Calculated properties

Pb2HfNbO6 in P4/mmm, No. 123, uniaxially strained by +0.5% along [001] by PBEsol → mean ε_trans -0.120 %
Ti2Ta3Nb3C4 in P3m1, No. 156, uniaxially strained by -1% along [0001] by r²SCAN → mean ε_trans 0.178 %
WMoN2 in P63/mmc, No. 194, uniaxially strained by +1% along [1-100] by PBEsol → mean ε_trans -0.260 %
Ti12In2TlSn in P-6m2, +0.75% uniaxial strain along [0001] by PBEsol → mean ε_trans -0.191 %
TiNiCu in I4mm, -1% uniaxial strain along [110] by LDA → mean ε_trans 0.229 %
MnFe2Ni in P4/mmm, No. 123, uniaxially strained by +2% along [001] by LDA (remark: doubtful) → mean ε_trans -0.642 %
PtCo3SnS2 in R-3m, +1.6% uniaxial strain along [0001] by PBEsol → mean ε_trans -0.480 %
SbB7N8 in Cm, No. 8, uniaxially strained by -0.75% along [010] by PBE+D3(BJ) (remark: doubtful: the k-mesh, or the interpolation on it, may be too coarse) → mean ε_trans -0.001 %
wurtzite boron nitride, uniaxially strained by +1% along [0001] by PBEsol → mean ε_trans -0.054 %
Zr2AgCuSi4 in P-4m2, No. 115, uniaxially strained by -1% along [110] by PBEsol → mean ε_trans 0.247 %
ZrTiVN3 in P3m1, No. 156, uniaxially strained by -1.6% along [1-100] by r²SCAN → mean ε_trans 0.425 %
cuprostibite (dicopper antimonide), uniaxially strained by -1% along [110] by r²SCAN → mean ε_trans 0.353 %
Bi3Te2Se in P3m1, -4.5% uniaxial strain along [1-100] by PBE+D3(BJ) → mean ε_trans 1.622 %
LiLaZn4Ge4 in P4mm, No. 99, uniaxially strained by +3% along [110] by PBEsol → mean ε_trans -0.901 %
anatase-type zirconia, uniaxially strained by -1.5% along [001] by PBEsol → mean ε_trans 0.485 %
wurtzite cadmium selenide in P63mc, No. 186, uniaxially strained by +1% along [0001] by PBEsol → mean ε_trans -0.315 %